Q: What does r2SCAN give for aluminium antimonate [I41md] (temperature: 300)?
A: The r2SCAN-BTE phonon thermal conductivity at 300 K, maximised over all directions is 31.19 W m-1 K-1, the r2SCAN-BTE orientationally averaged lattice thermal conductivity at 300 K in the isotopically pure limit is 28.77 W m-1 K-1, the 4ph scattering rate Γ_4ph normalised by the total rate for heat-carrying modes at 300 K (BTE with r2SCAN force constants) is 1.9 %, the phonon mean free path at 50% cumulative lattice thermal conductivity at 300 K (BTE, r2SCAN) is 81.3 nm, the κ_lat along the a axis at 300 K from the phonon Boltzmann equation in r2SCAN is 27.24 W m-1 K-1 and the κ_lat,b (300 K, BTE, r2SCAN) is 27.24 W m-1 K-1.

Q: What does r2SCAN+rVV10 give for GeSi5 [Pmma]?
A: The r2SCAN-BTE phonon thermal conductivity at 300 K, maximised over all directions is 69.94 W m-1 K-1.

Task: estimate the r2SCAN result for La3AgIn2Se8 [Cmc21].
Answer: r2SCAN-BTE phonon thermal conductivity at 300 K, maximised over all directions 0.93 W m-1 K-1

Q: What does r2SCAN give for Sb2Se6Zn3 [I-43m] (temperature: 300)?
A: The r2SCAN-BTE phonon thermal conductivity at 300 K, maximised over all directions is 3.33 W m-1 K-1, the 4ph scattering rate Γ_4ph normalised by the total rate for heat-carrying modes at 300 K (BTE with r2SCAN force constants) is 9.0 %, the phonon mean free path at 50% cumulative lattice thermal conductivity at 300 K (BTE, r2SCAN) is 70.0 nm, the κ_lat along the a axis at 300 K from the phonon Boltzmann equation in r2SCAN is 3.33 W m-1 K-1, the κ_lat,b (300 K, BTE, r2SCAN) is 3.33 W m-1 K-1 and the lattice thermal conductivity along the c axis at 300 K (BTE, r2SCAN) is 3.33 W m-1 K-1.

Task: estimate the r2SCAN result for rubidium polyphosphate [P-421c] (temperature: 300).
Answer: r2SCAN-BTE phonon thermal conductivity at 300 K, maximised over all directions 0.59 W m-1 K-1, r2SCAN-BTE orientationally averaged lattice thermal conductivity at 300 K in the isotopically pure limit 0.55 W m-1 K-1, 4ph scattering rate Γ_4ph normalised by the total rate for heat-carrying modes at 300 K (BTE with r2SCAN force constants) 26.0 %, phonon mean free path at 50% cumulative lattice thermal conductivity at 300 K (BTE, r2SCAN) 5.6 nm, κ_lat along the a axis at 300 K from the phonon Boltzmann equation in r2SCAN 0.59 W m-1 K-1 and κ_lat,b (300 K, BTE, r2SCAN) 0.59 W m-1 K-1

Q: What does r2SCAN+rVV10 give for AlAsSi8 [R3m] (temperature: 300, grain: 20)?
A: The r2SCAN-BTE phonon thermal conductivity at 300 K, maximised over all directions is 79.37 W m-1 K-1, the r2SCAN-BTE orientationally averaged lattice thermal conductivity at 300 K in the isotopically pure limit is 66.30 W m-1 K-1, the 4ph scattering rate Γ_4ph normalised by the total rate for heat-carrying modes at 300 K (BTE with r2SCAN force constants) is 7.1 %, the phonon mean free path at 50% cumulative lattice thermal conductivity at 300 K (BTE, r2SCAN) is 200.3 nm, the κ_lat along the a axis at 300 K from the phonon Boltzmann equation in r2SCAN is 79.37 W m-1 K-1 and the κ_lat,b (300 K, BTE, r2SCAN) is 79.37 W m-1 K-1.

Task: estimate the r2SCAN result for BeRuSi [I4mm] (temperature: 300, grain: 20) (remark: without scattering by electrons).
Answer: r2SCAN-BTE phonon thermal conductivity at 300 K, maximised over all directions 26.94 W m-1 K-1, r2SCAN-BTE orientationally averaged lattice thermal conductivity at 300 K in the isotopically pure limit 28.40 W m-1 K-1, κ_lat along the a axis at 300 K from the phonon Boltzmann equation in r2SCAN 26.94 W m-1 K-1, κ_lat,b (300 K, BTE, r2SCAN) 26.94 W m-1 K-1 and lattice thermal conductivity along the c axis at 300 K (BTE, r2SCAN) 23.95 W m-1 K-1

Q: What does r2SCAN give for AlAs2InSeZn [Cm] (temperature: 300)?
A: The r2SCAN-BTE phonon thermal conductivity at 300 K, maximised over all directions is 11.86 W m-1 K-1, the r2SCAN-BTE orientationally averaged lattice thermal conductivity at 300 K in the isotopically pure limit is 10.95 W m-1 K-1, the 4ph scattering rate Γ_4ph normalised by the total rate for heat-carrying modes at 300 K (BTE with r2SCAN force constants) is 9.7 %, the phonon mean free path at 50% cumulative lattice thermal conductivity at 300 K (BTE, r2SCAN) is 195.9 nm, the κ_lat along the a axis at 300 K from the phonon Boltzmann equation in r2SCAN is 11.52 W m-1 K-1 and the κ_lat,b (300 K, BTE, r2SCAN) is 11.86 W m-1 K-1.

Q: What does r2SCAN+rVV10 give for K3InSb2 [Ibam] (temperature: 300)?
A: The r2SCAN-BTE phonon thermal conductivity at 300 K, maximised over all directions is 0.72 W m-1 K-1, the r2SCAN-BTE orientationally averaged lattice thermal conductivity at 300 K in the isotopically pure limit is 0.64 W m-1 K-1, the 4ph scattering rate Γ_4ph normalised by the total rate for heat-carrying modes at 300 K (BTE with r2SCAN force constants) is 13.0 %, the phonon mean free path at 50% cumulative lattice thermal conductivity at 300 K (BTE, r2SCAN) is 9.0 nm, the κ_lat along the a axis at 300 K from the phonon Boltzmann equation in r2SCAN is 0.69 W m-1 K-1 and the κ_lat,b (300 K, BTE, r2SCAN) is 0.50 W m-1 K-1.

Q: What does r2SCAN give for AsLaMnO6 [P312] (temperature: 300) (remark: without scattering by spins)?
A: The r2SCAN-BTE phonon thermal conductivity at 300 K, maximised over all directions is 10.87 W m-1 K-1, the r2SCAN-BTE orientationally averaged lattice thermal conductivity at 300 K in the isotopically pure limit is 9.80 W m-1 K-1, the κ_lat along the a axis at 300 K from the phonon Boltzmann equation in r2SCAN is 10.87 W m-1 K-1, the κ_lat,b (300 K, BTE, r2SCAN) is 10.87 W m-1 K-1 and the lattice thermal conductivity along the c axis at 300 K (BTE, r2SCAN) is 7.64 W m-1 K-1.

Q: What does r2SCAN give for Sb2Zn [P41212] (temperature: 300)?
A: The r2SCAN-BTE phonon thermal conductivity at 300 K, maximised over all directions is 7.07 W m-1 K-1, the r2SCAN-BTE orientationally averaged lattice thermal conductivity at 300 K in the isotopically pure limit is 6.52 W m-1 K-1, the 4ph scattering rate Γ_4ph normalised by the total rate for heat-carrying modes at 300 K (BTE with r2SCAN force constants) is 8.4 %, the phonon mean free path at 50% cumulative lattice thermal conductivity at 300 K (BTE, r2SCAN) is 185.1 nm, the κ_lat along the a axis at 300 K from the phonon Boltzmann equation in r2SCAN is 7.07 W m-1 K-1 and the κ_lat,b (300 K, BTE, r2SCAN) is 7.07 W m-1 K-1.

Q: What does r2SCAN give for gallium orthovanadate [P-1] (temperature: 300)?
A: The r2SCAN-BTE phonon thermal conductivity at 300 K, maximised over all directions is 4.76 W m-1 K-1, the r2SCAN-BTE orientationally averaged lattice thermal conductivity at 300 K in the isotopically pure limit is 4.29 W m-1 K-1, the 4ph scattering rate Γ_4ph normalised by the total rate for heat-carrying modes at 300 K (BTE with r2SCAN force constants) is 9.7 %, the phonon mean free path at 50% cumulative lattice thermal conductivity at 300 K (BTE, r2SCAN) is 48.2 nm, the κ_lat along the a axis at 300 K from the phonon Boltzmann equation in r2SCAN is 4.56 W m-1 K-1 and the κ_lat,b (300 K, BTE, r2SCAN) is 4.17 W m-1 K-1.

Task: estimate the r2SCAN+rVV10 result for Al2BeSe4 [I-4] (temperature: 300).
Answer: r2SCAN-BTE phonon thermal conductivity at 300 K, maximised over all directions 17.03 W m-1 K-1, r2SCAN-BTE orientationally averaged lattice thermal conductivity at 300 K in the isotopically pure limit 17.31 W m-1 K-1, 4ph scattering rate Γ_4ph normalised by the total rate for heat-carrying modes at 300 K (BTE with r2SCAN force constants) 5.3 %, phonon mean free path at 50% cumulative lattice thermal conductivity at 300 K (BTE, r2SCAN) 113.3 nm, κ_lat along the a axis at 300 K from the phonon Boltzmann equation in r2SCAN 15.30 W m-1 K-1 and κ_lat,b (300 K, BTE, r2SCAN) 15.30 W m-1 K-1

Q: What does r2SCAN+rVV10 give for Ag2Te17 [C2] (temperature: 300)?
A: The r2SCAN-BTE phonon thermal conductivity at 300 K, maximised over all directions is 0.69 W m-1 K-1, the r2SCAN-BTE orientationally averaged lattice thermal conductivity at 300 K in the isotopically pure limit is 0.54 W m-1 K-1, the 4ph scattering rate Γ_4ph normalised by the total rate for heat-carrying modes at 300 K (BTE with r2SCAN force constants) is 16.5 %, the phonon mean free path at 50% cumulative lattice thermal conductivity at 300 K (BTE, r2SCAN) is 13.5 nm, the κ_lat along the a axis at 300 K from the phonon Boltzmann equation in r2SCAN is 0.47 W m-1 K-1 and the κ_lat,b (300 K, BTE, r2SCAN) is 0.44 W m-1 K-1.

Task: estimate the r2SCAN+rVV10 result for WBSe3 [P-3m1] (temperature: 300).
Answer: r2SCAN-BTE phonon thermal conductivity at 300 K, maximised over all directions 71.76 W m-1 K-1, r2SCAN-BTE orientationally averaged lattice thermal conductivity at 300 K in the isotopically pure limit 68.55 W m-1 K-1, 4ph scattering rate Γ_4ph normalised by the total rate for heat-carrying modes at 300 K (BTE with r2SCAN force constants) 2.8 %, phonon mean free path at 50% cumulative lattice thermal conductivity at 300 K (BTE, r2SCAN) 146.6 nm, κ_lat along the a axis at 300 K from the phonon Boltzmann equation in r2SCAN 71.76 W m-1 K-1 and κ_lat,b (300 K, BTE, r2SCAN) 71.76 W m-1 K-1

Q: What does r2SCAN+rVV10 give for CdHg2S4Zn [Pmn21] (temperature: 300)?
A: The r2SCAN-BTE phonon thermal conductivity at 300 K, maximised over all directions is 1.11 W m-1 K-1, the r2SCAN-BTE orientationally averaged lattice thermal conductivity at 300 K in the isotopically pure limit is 0.84 W m-1 K-1, the r2SCAN+rVV10 four-phonon scattering fraction for heat-carrying modes at 300 K is 34 %, the phonon mean free path at 50% cumulative lattice thermal conductivity at 300 K (BTE, r2SCAN) is 8.2 nm, the κ_lat along the a axis at 300 K from the phonon Boltzmann equation in r2SCAN is 1.11 W m-1 K-1 and the κ_lat,b (300 K, BTE, r2SCAN) is 0.62 W m-1 K-1.

Q: What does r2SCAN give for AsLa2LiO6 [P2/c] (temperature: 300)?
A: The r2SCAN-BTE phonon thermal conductivity at 300 K, maximised over all directions is 7.22 W m-1 K-1, the r2SCAN-BTE orientationally averaged lattice thermal conductivity at 300 K in the isotopically pure limit is 5.58 W m-1 K-1, the 4ph scattering rate Γ_4ph normalised by the total rate for heat-carrying modes at 300 K (BTE with r2SCAN force constants) is 6.0 %, the phonon mean free path at 50% cumulative lattice thermal conductivity at 300 K (BTE, r2SCAN) is 10.4 nm, the κ_lat along the a axis at 300 K from the phonon Boltzmann equation in r2SCAN is 7.22 W m-1 K-1 and the κ_lat,b (300 K, BTE, r2SCAN) is 6.73 W m-1 K-1.

Task: estimate the r2SCAN+rVV10 result for As2SeTe2 [P21/c] (temperature: 300).
Answer: r2SCAN-BTE phonon thermal conductivity at 300 K, maximised over all directions 1.15 W m-1 K-1, r2SCAN-BTE orientationally averaged lattice thermal conductivity at 300 K in the isotopically pure limit 0.84 W m-1 K-1, 4ph scattering rate Γ_4ph normalised by the total rate for heat-carrying modes at 300 K (BTE with r2SCAN force constants) 9.2 %, phonon mean free path at 50% cumulative lattice thermal conductivity at 300 K (BTE, r2SCAN) 20.7 nm, κ_lat along the a axis at 300 K from the phonon Boltzmann equation in r2SCAN 0.58 W m-1 K-1 and κ_lat,b (300 K, BTE, r2SCAN) 0.83 W m-1 K-1

Task: estimate the r2SCAN result for BiRhO3 [R3c] (temperature: 300).
Answer: r2SCAN-BTE phonon thermal conductivity at 300 K, maximised over all directions 10.32 W m-1 K-1, r2SCAN-BTE orientationally averaged lattice thermal conductivity at 300 K in the isotopically pure limit 9.91 W m-1 K-1, 4ph scattering rate Γ_4ph normalised by the total rate for heat-carrying modes at 300 K (BTE with r2SCAN force constants) 4.7 %, phonon mean free path at 50% cumulative lattice thermal conductivity at 300 K (BTE, r2SCAN) 89.0 nm, κ_lat along the a axis at 300 K from the phonon Boltzmann equation in r2SCAN 9.69 W m-1 K-1 and κ_lat,b (300 K, BTE, r2SCAN) 9.69 W m-1 K-1

Task: estimate the r2SCAN result for AlCoO3 [R-3] (temperature: 300).
Answer: r2SCAN-BTE phonon thermal conductivity at 300 K, maximised over all directions 43.28 W m-1 K-1, r2SCAN-BTE orientationally averaged lattice thermal conductivity at 300 K in the isotopically pure limit 42.76 W m-1 K-1, 4ph scattering rate Γ_4ph normalised by the total rate for heat-carrying modes at 300 K (BTE with r2SCAN force constants) 1.7 %, phonon mean free path at 50% cumulative lattice thermal conductivity at 300 K (BTE, r2SCAN) 81.3 nm, κ_lat along the a axis at 300 K from the phonon Boltzmann equation in r2SCAN 43.28 W m-1 K-1 and κ_lat,b (300 K, BTE, r2SCAN) 43.28 W m-1 K-1

Q: What does r2SCAN+rVV10 give for Sc2Se4Sr [P2/m]?
A: The r2SCAN-BTE phonon thermal conductivity at 300 K, maximised over all directions is 5.65 W m-1 K-1.

Q: What does r2SCAN give for Na2AuP [Cmcm] (temperature: 300)?
A: The r2SCAN-BTE phonon thermal conductivity at 300 K, maximised over all directions is 1.44 W m-1 K-1, the r2SCAN-BTE orientationally averaged lattice thermal conductivity at 300 K in the isotopically pure limit is 1.34 W m-1 K-1, the 4ph scattering rate Γ_4ph normalised by the total rate for heat-carrying modes at 300 K (BTE with r2SCAN force constants) is 19.6 %, the phonon mean free path at 50% cumulative lattice thermal conductivity at 300 K (BTE, r2SCAN) is 5.1 nm, the κ_lat along the a axis at 300 K from the phonon Boltzmann equation in r2SCAN is 1.38 W m-1 K-1 and the κ_lat,b (300 K, BTE, r2SCAN) is 1.19 W m-1 K-1.

Q: What does r2SCAN give for B2CaHfO6 [R-3]?
A: The r2SCAN-BTE phonon thermal conductivity at 300 K, maximised over all directions is 7.77 W m-1 K-1.

Task: estimate the r2SCAN result for GeMgO6Te [P312] (temperature: 300).
Answer: r2SCAN-BTE phonon thermal conductivity at 300 K, maximised over all directions 16.24 W m-1 K-1, r2SCAN-BTE orientationally averaged lattice thermal conductivity at 300 K in the isotopically pure limit 13.55 W m-1 K-1, 4ph scattering rate Γ_4ph normalised by the total rate for heat-carrying modes at 300 K (BTE with r2SCAN force constants) 3.5 %, phonon mean free path at 50% cumulative lattice thermal conductivity at 300 K (BTE, r2SCAN) 43.4 nm, κ_lat along the a axis at 300 K from the phonon Boltzmann equation in r2SCAN 16.24 W m-1 K-1 and κ_lat,b (300 K, BTE, r2SCAN) 16.24 W m-1 K-1

Q: What does r2SCAN+rVV10 give for AuInO2 [R-3m] (temperature: 300)?
A: The r2SCAN-BTE phonon thermal conductivity at 300 K, maximised over all directions is 35.50 W m-1 K-1, the r2SCAN-BTE orientationally averaged lattice thermal conductivity at 300 K in the isotopically pure limit is 25.87 W m-1 K-1, the 4ph scattering rate Γ_4ph normalised by the total rate for heat-carrying modes at 300 K (BTE with r2SCAN force constants) is 15.2 %, the phonon mean free path at 50% cumulative lattice thermal conductivity at 300 K (BTE, r2SCAN) is 77.9 nm, the κ_lat along the a axis at 300 K from the phonon Boltzmann equation in r2SCAN is 21.01 W m-1 K-1 and the κ_lat,b (300 K, BTE, r2SCAN) is 21.01 W m-1 K-1.

Task: estimate the r2SCAN+rVV10 result for As3BrPr2Sr2 [R-3m] (temperature: 300).
Answer: r2SCAN-BTE phonon thermal conductivity at 300 K, maximised over all directions 4.25 W m-1 K-1, r2SCAN-BTE orientationally averaged lattice thermal conductivity at 300 K in the isotopically pure limit 3.39 W m-1 K-1, 4ph scattering rate Γ_4ph normalised by the total rate for heat-carrying modes at 300 K (BTE with r2SCAN force constants) 16.2 %, phonon mean free path at 50% cumulative lattice thermal conductivity at 300 K (BTE, r2SCAN) 17.0 nm, κ_lat along the a axis at 300 K from the phonon Boltzmann equation in r2SCAN 4.25 W m-1 K-1 and κ_lat,b (300 K, BTE, r2SCAN) 4.25 W m-1 K-1

Q: What does r2SCAN give for AgCuSiTe3 [Cc] (temperature: 300)?
A: The r2SCAN-BTE phonon thermal conductivity at 300 K, maximised over all directions is 1.79 W m-1 K-1, the r2SCAN-BTE orientationally averaged lattice thermal conductivity at 300 K in the isotopically pure limit is 1.71 W m-1 K-1, the 4ph scattering rate Γ_4ph normalised by the total rate for heat-carrying modes at 300 K (BTE with r2SCAN force constants) is 18.6 %, the phonon mean free path at 50% cumulative lattice thermal conductivity at 300 K (BTE, r2SCAN) is 112.6 nm, the κ_lat along the a axis at 300 K from the phonon Boltzmann equation in r2SCAN is 1.77 W m-1 K-1 and the κ_lat,b (300 K, BTE, r2SCAN) is 1.68 W m-1 K-1.

Q: What does r2SCAN+rVV10 give for Ga3SeTe2 [Cmcm] (temperature: 300)?
A: The r2SCAN-BTE phonon thermal conductivity at 300 K, maximised over all directions is 15.07 W m-1 K-1, the r2SCAN-BTE orientationally averaged lattice thermal conductivity at 300 K in the isotopically pure limit is 10.51 W m-1 K-1, the 4ph scattering rate Γ_4ph normalised by the total rate for heat-carrying modes at 300 K (BTE with r2SCAN force constants) is 10.2 %, the phonon mean free path at 50% cumulative lattice thermal conductivity at 300 K (BTE, r2SCAN) is 158.0 nm, the κ_lat along the a axis at 300 K from the phonon Boltzmann equation in r2SCAN is 14.18 W m-1 K-1 and the κ_lat,b (300 K, BTE, r2SCAN) is 15.07 W m-1 K-1.

Q: What does r2SCAN give for Be4HgSeTe4 [R3m] (temperature: 300)?
A: The r2SCAN-BTE phonon thermal conductivity at 300 K, maximised over all directions is 8.12 W m-1 K-1, the r2SCAN-BTE orientationally averaged lattice thermal conductivity at 300 K in the isotopically pure limit is 6.48 W m-1 K-1, the 4ph scattering rate Γ_4ph normalised by the total rate for heat-carrying modes at 300 K (BTE with r2SCAN force constants) is 15.6 %, the phonon mean free path at 50% cumulative lattice thermal conductivity at 300 K (BTE, r2SCAN) is 30.3 nm, the κ_lat along the a axis at 300 K from the phonon Boltzmann equation in r2SCAN is 8.12 W m-1 K-1 and the κ_lat,b (300 K, BTE, r2SCAN) is 8.12 W m-1 K-1.

Q: What does r2SCAN give for beryllium orthosilicate [I-42d] (temperature: 300)?
A: The r2SCAN-BTE phonon thermal conductivity at 300 K, maximised over all directions is 86.24 W m-1 K-1, the r2SCAN-BTE orientationally averaged lattice thermal conductivity at 300 K in the isotopically pure limit is 86.79 W m-1 K-1, the 4ph scattering rate Γ_4ph normalised by the total rate for heat-carrying modes at 300 K (BTE with r2SCAN force constants) is 2.0 %, the phonon mean free path at 50% cumulative lattice thermal conductivity at 300 K (BTE, r2SCAN) is 124.5 nm, the κ_lat along the a axis at 300 K from the phonon Boltzmann equation in r2SCAN is 86.24 W m-1 K-1 and the κ_lat,b (300 K, BTE, r2SCAN) is 86.24 W m-1 K-1.

Task: estimate the r2SCAN result for monoclinic ScOF [P21/c] (temperature: 300).
Answer: r2SCAN-BTE phonon thermal conductivity at 300 K, maximised over all directions 9.39 W m-1 K-1, r2SCAN-BTE orientationally averaged lattice thermal conductivity at 300 K in the isotopically pure limit 8.03 W m-1 K-1, 4ph scattering rate Γ_4ph normalised by the total rate for heat-carrying modes at 300 K (BTE with r2SCAN force constants) 7.4 %, phonon mean free path at 50% cumulative lattice thermal conductivity at 300 K (BTE, r2SCAN) 10.1 nm, κ_lat along the a axis at 300 K from the phonon Boltzmann equation in r2SCAN 6.48 W m-1 K-1 and κ_lat,b (300 K, BTE, r2SCAN) 8.23 W m-1 K-1

Q: What does r2SCAN+rVV10 give for chalcopyrite MgSb2Sn (temperature: 300)?
A: The r2SCAN-BTE phonon thermal conductivity at 300 K, maximised over all directions is 7.96 W m-1 K-1, the r2SCAN-BTE orientationally averaged lattice thermal conductivity at 300 K in the isotopically pure limit is 8.02 W m-1 K-1, the 4ph scattering rate Γ_4ph normalised by the total rate for heat-carrying modes at 300 K (BTE with r2SCAN force constants) is 19.0 %, the phonon mean free path at 50% cumulative lattice thermal conductivity at 300 K (BTE, r2SCAN) is 329.6 nm, the κ_lat along the a axis at 300 K from the phonon Boltzmann equation in r2SCAN is 7.88 W m-1 K-1 and the κ_lat,b (300 K, BTE, r2SCAN) is 7.88 W m-1 K-1.